SevenNet-0 (machine-learned potential) run on In₂VCS in P6̄m2 (remark: without LO-TO splitting) finished: maximum zone-center phonon frequency (no LO-TO splitting) = 489 cm^-1
optB88-vdW run on ordered GaP₀.₅Sb₀.₅ in P4̄m2, in the unit cell of Ga₂AsSb (remark: without LO-TO splitting) finished: maximum zone-center phonon frequency (no LO-TO splitting) = 287 cm^-1
PBE run on Al₃NP₂ in P3m1, in the unit cell of Ga₃NP₂ (remark: without LO-TO splitting) finished: maximum zone-center phonon frequency (no LO-TO splitting) = 643 cm^-1
PET-MAD-S 1.6 (machine-learned potential) run on Ta₅VC₆ in P3̄m1 (remark: without LO-TO splitting) finished: maximum zone-center phonon frequency (no LO-TO splitting) = 656 cm^-1
MACE-MPA-0 (machine-learned potential) run on ZrZn2Ga in P4/mmm (remark: without LO-TO splitting) finished: maximum zone-center phonon frequency (no LO-TO splitting) = 209 cm^-1
rVV10 run on FeNbS₂Se₂ in P6̄m2 (remark: without LO-TO splitting) finished: maximum zone-center phonon frequency (no LO-TO splitting) = 379 cm^-1
GFN1-xTB (tight binding) run on PbGeSi₁₄ in P4̄2m (remark: without LO-TO splitting) finished: maximum zone-center phonon frequency (no LO-TO splitting) = 440 cm^-1
r²SCAN run on TiSi in Cmmm, (001) plane strained biaxially by +4.5% (remark: without LO-TO splitting) finished: maximum zone-center phonon frequency (no LO-TO splitting) = 351 cm^-1
PET-OMat-S (machine-learned potential) run on B₆NSb₅ in P3m1 (remark: without LO-TO splitting) finished: maximum zone-center phonon frequency (no LO-TO splitting) = 916 cm^-1
rigid-ion Morse (force field) run on BaSr₂Ti₃O₉ in P3̄m1 (remark: without LO-TO splitting) finished: maximum zone-center phonon frequency (no LO-TO splitting) = 788 cm^-1
PET-OMat-S (machine-learned potential) run on HgZn₂SeTe₂ in I4̄m2 (remark: without LO-TO splitting) finished: maximum zone-center phonon frequency (no LO-TO splitting) = 180 cm^-1
PBEsol run on InGaAl2N4 in I-4, at 2.5 GPa (remark: without LO-TO splitting) finished: maximum zone-center phonon frequency (no LO-TO splitting) = 718 cm^-1